Calculated properties

| Compound | Case | Functional | Remark | Zn 1s binding energy shift in the initial-state approximation, relative to the Zn mean in the pristine film [eV] | Initial-state ΔBE(Zn 1s) vs. the same atom without the defect [eV] |
|---|---|---|---|---|---|
| InGaZnO<sub>4</sub> (amorphous) | Zn atom (bonded to 4 O; 3.63 Å from the defect) at interstitial H (charge +1; as a hydroxyl; nearest metals Ga at 2.5 Å, Zn at 2.5 Å, Zn at 2.7 Å, Ga at 2.8 Å and Ga at 3.0 Å) | DFT-r2SCAN | not checked against measurements; a learned potential made the glass; includes a lasting rearrangement of the glass; without the cell's charged background, about 0.2 eV higher per unit of positive charge; with the core hole its sign may differ | -0.32 | -0.03 |
| amorphous phase of In-Ga-Zn-O with 2:1:1 cation stoichiometry | Zn atom (bonded to 4 O; 3.15 Å from the defect) at an O vacancy holding two H (charge 0; as two H on metals; the missing O was bonded to 4 In; nearest metals In at 1.9 Å, In at 2.4 Å, In at 2.6 Å, In at 3.5 Å and In at 3.6 Å) | DFT-r2SCAN | not checked against measurements; a learned potential made the glass; includes a lasting rearrangement of the glass; with the core hole its sign may differ | -0.01 | -0.09 |
| amorphous phase of In-Ga-Zn-O with 1:3:2 cation stoichiometry | Zn atom (bonded to 5 O; 2.85 Å from the defect) at interstitial H (charge -1; as H on metal; nearest metals Zn at 1.8 Å, In at 1.8 Å, Ga at 2.6 Å, Zn at 2.9 Å and Zn at 3.0 Å) | DFT-r2SCAN | not checked against measurements; a learned potential made the glass; usually not the lowest form at this charge; without the cell's charged background, about 0.2 eV higher per unit of positive charge; with the core hole its sign may differ | -0.29 | -0.02 |
| amorphous phase of In-Ga-Zn-O with 5:1:3 cation stoichiometry | Zn atom (bonded to 4 O; 2.66 Å from the defect) at an O vacancy holding two H (charge +2; as one H on metal and a hydroxyl; the missing O was bonded to 3 In and 1 Ga; nearest metals Ga at 1.8 Å, In at 2.3 Å, In at 2.3 Å, In at 2.3 Å and In at 3.5 Å) | DFT-r2SCAN | not checked against measurements; a learned potential made the glass; without the cell's charged background, about 0.2 eV higher per unit of positive charge; with the core hole its sign may differ | 0.50 | 0.23 |
| amorphous phase of In-Ga-Zn-O with 5:1:6 cation stoichiometry | Zn atom (bonded to 5 O; 3.16 Å from the defect) at interstitial H (charge -1; as H on metal; nearest metals Zn at 1.7 Å, In at 2.0 Å, In at 2.8 Å, In at 3.0 Å and Zn at 3.1 Å) | DFT-r2SCAN | not checked against measurements; a learned potential made the glass; usually not the lowest form at this charge; without the cell's charged background, about 0.2 eV higher per unit of positive charge; with the core hole its sign may differ | -0.39 | -0.01 |
| non-crystalline In-Zn oxide of metal composition In:Zn = 2:1 | Zn atom (bonded to 4 O; 3.68 Å from the defect) at an O vacancy (charge 0; the missing O was bonded to 3 In; nearest metals In at 1.6 Å, In at 2.0 Å, In at 2.3 Å, In at 3.6 Å and In at 3.6 Å) | DFT-r2SCAN | not checked against measurements; a learned potential made the glass; it may ionize in a larger cell; with the core hole its sign may differ | 0.01 | 0.08 |
| amorphous phase of In-Ga-Zn-O with 2:1:2 cation stoichiometry | Zn atom (bonded to 4 O; 3.69 Å from the defect) at an O vacancy (charge 0; the missing O was bonded to 1 In, 1 Ga and 2 Zn; nearest metals Zn at 1.6 Å, Ga at 1.8 Å, Zn at 1.8 Å, In at 2.9 Å and Zn at 3.4 Å) | DFT-r2SCAN | not checked against measurements; a learned potential made the glass; with the core hole its sign may differ | 0.17 | -0.13 |
| amorphous In-Zn oxide (In:Zn = 1:3) | Zn atom (bonded to 5 O; 3.88 Å from the defect) at an O vacancy holding one H (charge +1; as H on metal; the missing O was bonded to 1 In and 3 Zn; nearest metals In at 1.9 Å, Zn at 2.0 Å, Zn at 2.0 Å, Zn at 2.3 Å and Zn at 3.4 Å) | DFT-r2SCAN | not checked against measurements; a learned potential made the glass; includes a lasting rearrangement of the glass; without the cell's charged background, about 0.2 eV higher per unit of positive charge; with the core hole its sign may differ | 0.04 | 0.20 |
| non-crystalline In-Zn oxide of metal composition In:Zn = 1:5 | Zn atom (bonded to 4 O; 3.33 Å from the defect) at an O vacancy (charge 0; the missing O was bonded to 1 In and 3 Zn; nearest metals Zn at 1.7 Å, Zn at 1.8 Å, Zn at 2.1 Å, In at 2.2 Å and Zn at 2.9 Å) | DFT-r2SCAN | not checked against measurements; a learned potential made the glass; it may ionize in a larger cell; with the core hole its sign may differ | 0.49 | 0.09 |
| amorphous Ga-Zn oxide (Ga:Zn = 1:1) | Zn atom (neighbours O at 1.88, 1.94, 1.99 and 2.17 Å; nearest metal Zn at 2.91 Å; 2.65 Å from the defect) at an O vacancy (charge +2; the missing O was bonded to 2 Ga and 1 Zn; nearest metals Zn at 2.7 Å, Ga at 2.7 Å, Ga at 3.1 Å, Zn at 3.7 Å and Ga at 3.8 Å) | DFT-r2SCAN | not checked against measurements; a learned potential made the glass; without the cell's charged background, about 0.2 eV higher per unit of positive charge; with the core hole its sign may differ | 0.23 | 0.42 |
| amorphous phase of In-Ga-Zn-O with 1:3:6 cation stoichiometry | Zn atom (bonded to 4 O; 2.78 Å from the defect) (the lower in shift of 2 such) at interstitial H (charge +1; as a hydroxyl; nearest metals Zn at 2.5 Å, In at 2.5 Å, Zn at 2.8 Å, In at 2.8 Å and Zn at 2.8 Å) | DFT-r2SCAN | not checked against measurements; a learned potential made the glass; without the cell's charged background, about 0.2 eV higher per unit of positive charge; with the core hole its sign may differ | -0.11 | 0.03 |
| non-crystalline Ga-Zn oxide of metal composition Ga:Zn = 1:2 | Zn atom (bonded to 4 O; to 5 O without the defect; 3.00 Å from the defect) at an O vacancy holding two H (charge 0; as two H on metals; the missing O was bonded to 1 Ga and 3 Zn; nearest metals Zn at 1.6 Å, Ga at 1.9 Å, Zn at 1.9 Å, Zn at 3.0 Å and Zn at 3.2 Å) | DFT-r2SCAN | not checked against measurements; a learned potential made the glass; with the core hole its sign may differ | -0.35 | 0.17 |
| amorphous In-Zn oxide (In:Zn = 1:1) | Zn atom (neighbours O at 1.97, 1.99, 2.04 and 2.11 Å; nearest metal In at 3.13 Å; 3.66 Å from the defect) at an O vacancy (charge +2; the missing O was bonded to 3 In; nearest metals In at 1.9 Å, In at 2.1 Å, In at 2.6 Å, Zn at 2.9 Å and Zn at 3.3 Å) | DFT-r2SCAN | not checked against measurements; a learned potential made the glass; without the cell's charged background, about 0.2 eV higher per unit of positive charge; with the core hole its sign may differ | 0.56 | 0.39 |
| amorphous phase of In-Ga-Zn-O with 2:2:1 cation stoichiometry | Zn atom (bonded to 4 O; 2.49 Å from the defect) at interstitial H (charge -1; as H on metal; nearest metals In at 1.9 Å, In at 2.0 Å, Zn at 2.5 Å, Ga at 2.7 Å and Zn at 3.1 Å) | DFT-r2SCAN | not checked against measurements; a learned potential made the glass; usually not the lowest form at this charge; includes a lasting rearrangement of the glass; without the cell's charged background, about 0.2 eV higher per unit of positive charge; with the core hole its sign may differ | 0.04 | 0.25 |
| amorphous phase of In-Ga-Zn-O with 4:2:3 cation stoichiometry | Zn atom (bonded to 3 O; to 4 O without the defect; 3.77 Å from the defect) at an O vacancy holding one H (charge -1; as H on metal; the missing O was bonded to 1 In, 1 Ga and 1 Zn; nearest metals Zn at 1.8 Å, In at 1.8 Å, In at 2.8 Å, In at 2.9 Å and Ga at 3.1 Å) | DFT-r2SCAN | not checked against measurements; a learned potential made the glass; metals trap two of the electrons, and in HSE06 such forms are almost never as stable as charge +1; without the cell's charged background, about 0.2 eV higher per unit of positive charge; with the core hole its sign may differ | 0.71 | 0.36 |
| amorphous Ga-Zn oxide (Ga:Zn = 1:5) | Zn atom (neighbours O at 1.89, 1.99 and 2.08 Å; H at 1.56 Å; nearest metal Zn at 2.80 Å; 1.56 Å from the defect) at an O vacancy holding one H (charge -1; as H on metal; the missing O was bonded to 4 Zn; nearest metals Zn at 1.7 Å, Zn at 2.1 Å, Zn at 2.2 Å, Zn at 2.7 Å and Ga at 3.1 Å) | DFT-r2SCAN | not checked against measurements; a learned potential made the glass; it may ionize in a larger cell; metals trap two of the electrons, and in HSE06 such forms are almost never as stable as charge +1; without the cell's charged background, about 0.2 eV higher per unit of positive charge; with the core hole its sign may differ | 0.19 | 0.32 |
| amorphous phase of In-Ga-Zn-O with 1:1:2 cation stoichiometry | Zn atom (bonded to 4 O; 3.81 Å from the defect) at an O vacancy holding one H (charge -1; as H on metal; the missing O was bonded to 1 In and 2 Zn; nearest metals Zn at 1.9 Å, Zn at 2.3 Å, Zn at 2.9 Å, In at 2.9 Å and Zn at 3.3 Å) | DFT-r2SCAN | not checked against measurements; a learned potential made the glass; it may ionize in a larger cell; metals trap two of the electrons, and in HSE06 such forms are almost never as stable as charge +1; includes a lasting rearrangement of the glass; without the cell's charged background, about 0.2 eV higher per unit of positive charge; with the core hole its sign may differ | -0.08 | -0.27 |